DFT results

PET-OMAD-S (machine-learned potential) predicts that Ta$_5$In$_3$ intermetallic (Im$\bar{3}$m) (remark: doubtful: the cell and its end members may not have kept one structure) has an energy of mixing from Ta and In in the Im-3m structure of 275.3 meV/atom.
revPBE predicts that Ta3In (Fm-3m) (remark: doubtful: it includes the strain energy of another functional's geometry) has an energy of mixing from Ta and In in the Im-3m structure of 244.7 meV/atom.